DFT results

According to RPBE-D3//r2SCAN+rVV10, Ga(NEt2)3 adsorbed on α-cristobalite SiO2(101) with 4.9 single silanols per nm² (coverage 0.61 per nm², reacted: GaC12H31N3 (with H from the surface, on O)) (remark: the same calculation in r2SCAN+rVV10 missed its lab check; counts from the monomer, though the vapour can be largely dimers; other products may be lower) has an adsorption energy of the reacted state relative to the gas-phase molecule (negative if exothermic) of -2.50 eV. According to r2SCAN+rVV10, Si(100)-(2×1) with one Cl on each dimer atom and adsorbed H$_2$O$_2$ (coverage 0.85 per nm², reacted: split into OH2 (unbound) and O (on Si), 1 O-O and 1 O-H bonds opened and 1 O-H bond formed) (remark: not checked against measurements; other products may be lower) has an adsorption energy of the reacted state relative to the gas-phase molecule (negative if exothermic) of -5.64 eV.